First-principles data

HSE06 predicts that cubic BaSrCrNbO6 (space group No. 216) (↑↓↑↓ spin stacking of (111) planes) has a magnetic moment per atom of 0.00 μ_B/atom.
TASK predicts that MgCdPb2O4 (space group Pmm2) (on the lattice of MgCdSn2O4) has an E_onset (α = 10 μm⁻¹) of 2.387 eV, a reflectivity at 589 nm of 20.75 %, a refractive index n (λ = 589 nm) of 2.673, a k at 589 nm of 0.033, a refractive index n (λ = 193 nm) of 2.005 and a k at 193 nm of 1.254.
PBEsol predicts that tetragonal Fe4Pt (space group No. 87) (parallel spins) has a highest spin moment of any atom of 2.597 Bohr magnetons, a density of states N(E) averaged over approximately EF ± 0.4 eV of 0.832 states/eV per atom and a DOS spin polarization near EF of -24.74 %.
MACE-MPA-0 (machine-learned potential) gives tetragonal Ta3Cu4 (space group No. 139) a formation energy of 0.06 eV per atom.
HSEsol gives tetragonal RhCuAl2 (space group No. 123) a density of states N(E) averaged over approximately EF ± 0.2 eV of 0.209 states/eV per atom and a mean Fermi speed of 9.765 10⁵ m/s.
r2SCAN predicts that cubic Pd7Ag (space group No. 225) has a bulk modulus B of 172 GPa.
HSEsol predicts that hexagonal TiFe6Ge4Si2 (space group No. 191) has a DOS spin polarization near EF of 4.06 %.
vdW-DF2 predicts that tetragonal Co2NbGe2 (space group No. 139) has a formation energy of 0.05 eV per atom.